First-principles data

Sm$_{2}$MgPdO$_{6}$ in P2$_{1}$/c, no. 14; the study of doping limits (r2SCAN, against HSE06's band edges); p-type doping limit above the VBM 1.05 eV
AlSbO3 in R-3; vdW-DF3-opt2; calculated density 4.61 g/cm3; formation energy ΔE$_{cp}$ relative to the most competing phases 12 meV per atom
Pd$_{3}$Al$_{4}$Ge in R3m, no. 160; r²SCAN; bulk modulus B$_{0}$ 132 GPa
GaHfSe$_{3}$ in R$\bar{3}$, no. 148; r2SCAN+rVV10; bulk modulus B$_{0}$ 36 GPa
VGaGe in Fdd2, no. 43; r2SCAN+rVV10; calculated density 7.37 g/cm3; formation energy ΔE$_{cp}$ relative to the most competing phases 84 meV per atom; atomization energy per atom 4.22 eV atom⁻¹; DOS at E$_{F}$ 0.31 per eV per atom
YGaSn$_{2}$ in Cmcm, no. 63, (001) facet; r²SCAN; surface formation energy 0.76 J/m²
U3Hf6P10 in P1; r²SCAN; largest atomic magnetic moment 2.01 μ_B; μ_0M_s 0.00 T; modulus of the electron spin polarization P(E$_{F}$) 0.00 %; energy advantage of parallel spin alignment over the best alternative arrangement -7.7 meV per magnetic atom
CdZnS2 in Pna21; HSE; theoretical band gap E$_{g}$ 2.73 eV
pyrochlore lanthanum cerate; r²SCAN; calculated density 6.36 g/cm3; formation energy ΔE$_{cp}$ relative to the most competing phases 15 meV per atom; atomization energy per atom 6.93 eV atom⁻¹
CaCu$_{2}$TiO$_{4}$ in C2/c, no. 15; HSE; theoretical smallest valence-to-conduction band separation at the same k-point 3.10 eV; calculated density 4.45 g/cm3; formation energy ΔE$_{cp}$ relative to the most competing phases 43 meV per atom
ordered Cd$_{0.2}$Zn$_{0.8}$Se in I$\bar{4}$, no. 82; r2SCAN+rVV10; calculated density 5.43 g/cm3; formation energy ΔE$_{cp}$ relative to the most competing phases 5 meV per atom; atomization energy per atom 2.96 eV atom⁻¹
GdYGaAlO$_{6}$ in P$\bar{1}$, no. 2; HSE06, of the electrons alone, at long wavelengths; index of refraction 1.981; birefringence Δn 0.027
MoFe$_{4}$Sb$_{4}$ in I4/m, no. 87; r²SCAN; calculated density 7.64 g/cm3; formation energy ΔE$_{cp}$ relative to the most competing phases 92 meV per atom; atomization energy per atom 3.74 eV atom⁻¹; DOS at E$_{F}$ 0.47 per eV per atom
Li$_{7}$Ti$_{16}$N$_{24}$ in Cmmm, no. 65, H$_\text{i}$; r²SCAN; E$_{bind}$ (single H interstitial) 1.52 eV; excess volume of the cell with one added H atom over the pristine cell 1.9 Å3; change in total magnetization of the cell upon insertion of one H atom 0.00 μ_B
Cu2ReCl6 in P21/c; r2SCAN+rVV10; total magnetic moment per atom 0.00 μ_B/atom
Ti$_{2}$WSi$_{6}$ in C222, no. 21; r²SCAN; total magnetic moment per atom 0.00 μ_B/atom
K2Ta2MoTeO12 in C2; HSE; theoretical band gap E$_{g}$ 4.18 eV
Cu$_{4}$TiTe$_{4}$ in I$\bar{4}$2m, no. 121; r2SCANh; theoretical smallest valence-to-conduction band separation at the same k-point 1.84 eV; theoretical band gap with SOC 1.49 eV; calculated density 6.29 g/cm3
AcAl2 in P6/mmm, (10-11) surface; r²SCAN; surface formation energy 0.96 J/m²
bismuth antimonate (BiSbO$_{4}$) in Pnna, no. 52, (010) facet, slab: large; the study of adsorption in HSE06+D4 (starting from r2SCAN's structures); energy of adsorption of OH from the D4-corrected HSE06 hybrid functional 2.19 eV
PtGa in P4/mmm; r²SCAN; total magnetic moment per atom 0.00 μ_B/atom
ordered Mg$_{0.5}$Cd$_{0.5}$As$_{2}$ in P222$_{1}$, no. 17, (122) facet; r²SCAN (remark: may be polar); surface formation energy 0.60 J/m²
Ta3Cd2C2 in R-3m; r²SCAN; calculated density 12.53 g/cm3; atomization energy per atom 6.32 eV atom⁻¹; DOS at E$_{F}$ 0.437 per eV per atom
Ti$_{5}$Au$_{4}$ in I4/mmm, no. 139; r²SCAN; volume 17.0 A^3/atom
BiOS in I4/mmm, no. 139, H$_\text{i}$; the study of a defect (r2SCAN+rVV10, against HSE06's band edges); defect formation energy E$_{f}$ (E$_{F}$ at midgap, most favorable chemical potentials) 1.16 eV
Li$_{7}$AgCo$_{8}$C$_{32}$O$_{32}$ in R3m, no. 160; r²SCAN; calculated density 1.84 g/cm3; formation energy ΔE$_{cp}$ relative to the most competing phases 347 meV per atom; atomization energy per atom 5.63 eV atom⁻¹
MgHfSe$_{3}$ in R$\bar{3}$, no. 148; r2SCAN+rVV10; E$_{f}$ -1.46 eV atom⁻¹
Th$_{3}$Pd$_{3}$Sb$_{4}$ in I$\bar{4}$3d, no. 220, (321) facet; r²SCAN (remark: may be polar); surface formation energy 1.30 J/m²
Hg2CdZnS4 in Cm; r²SCAN; electronic dielectric permittivity ε$_{el}$ (r2SCAN meta-GGA) 7.66
Na$_{3}$Y$_{4}$AgSe$_{2}$S$_{6}$ in R$\bar{3}$m, no. 166; r²SCAN; bulk modulus B$_{0}$ 51 GPa
Sr3MoO6 in R-3, interstitial H; the study of a defect (r2SCAN, against HSE06's band edges, with one trapped carrier's self-interaction removed); defect formation energy E$_{f}$ (E$_{F}$ at midgap, most favorable chemical potentials) -0.40 eV
ReC12As3N12F32 in P1; r²SCAN (remark: the magnetic order is undecided); largest atomic magnetic moment 0.85 μ_B; μ_0M_s 0.03 T; energy advantage of parallel spin alignment over the best alternative arrangement 0.0 meV per magnetic atom